Computed values

PET-MAD-S 1.6 (machine-learned potential) gives Bi2 S1 Se2 (0 1 0) in Pnma (t_film = 8.1 Å) a surface energy σ of 0.29 J/m^2.
DFT-PBEsol gives Rh1 Sb1 Y1 (1 1 0) in F-43m (t_film = 6.9 Å) a surface energy σ of 1.21 J/m^2.
DFT-HSE06 gives the (100) surface of Au5Ag4 in I4/mmm (8.6 Å film) (remark: doubtful: it includes the strain energy of another functional's geometry) a surface energy σ of 1.04 J/m^2.
DFT-r2SCAN predicts that Al1 Ga2 N3 (1 0 0) in Cmc2_1 (t_film = 4.7 Å) has a surface energy σ of 2.10 J/m^2.
GAM predicts that Hg3 Se2 Te3 Zn2 (0 1 0) in Cm (t_film = 8.7 Å) (remark: doubtful: it includes the strain energy of another functional's geometry) has a surface energy σ of 0.08 J/m^2.
HSEsol gives the (100) surface of LaRuNAs in P4/nmm (4.0 Å film) (remark: doubtful: it includes the strain energy of another functional's geometry) a surface energy σ of 1.36 J/m^2.
AM05 gives Ga2 Ta3 Zr1 (1 1 0) in Fmm2 (t_film = 6.7 Å) (remark: doubtful: it includes the strain energy of another functional's geometry) a surface energy σ of 2.47 J/m^2.
PET-OMAD-S (machine-learned potential) gives Ge3 Nb4 Ti1 (1 0 1) in I4/mcm (t_film = 11.2 Å) a surface energy σ of 2.00 J/m^2.
DFT-r2SCAN gives Cs1 Ga1 Se2 (1 0 0) in C2/c (t_film = 10.5 Å) a surface energy σ of 0.21 J/m^2.
DFT-r2SCAN predicts that Al1 La1 O6 Ru2 (0 1 0) in Pmn2_1 (t_film = 11.1 Å) has a surface energy σ of 1.12 J/m^2.
r2SCAN+rVV10 predicts that the (110) surface of CaSc4Ni5 in P4/mmm (9.0 Å film) (remark: doubtful: it includes the strain energy of another functional's geometry) has a surface energy σ of 1.46 J/m^2.
PET-OMat-S (machine-learned potential) predicts that Co1 La2 O6 Rh1 (11-20) in R-3 (t_film = 11.2 Å) has a surface energy σ of 0.95 J/m^2.
r2SCAN+rVV10 predicts that La2 O5 Sn1 (0 1 0) in Pbam (t_film = 9.7 Å) has a surface energy σ of 1.60 J/m^2.
DFT-HSE06 predicts that a (3 1 1)-oriented surface of purple plague (gold dialuminide) (t_film = 16.3 Å) (remark: doubtful: it includes the strain energy of another functional's geometry) has a surface energy σ of 1.63 J/m^2.
DFT-r2SCAN predicts that the (010) surface of NiAgIn2 in Imm2 (8.6 Å film) (remark: doubtful: the cells may differ in a second way, such as a distortion that only some of them made, so their differences needn't come from the stated change) has a surface energy σ of 0.94 J/m^2.
DFT-HSE06 gives Cu2 In5 Sr1 (0 0 1) in C2/m (t_film = 4.0 Å) (remark: doubtful: it includes the strain energy of another functional's geometry) a surface energy σ of 0.75 J/m^2.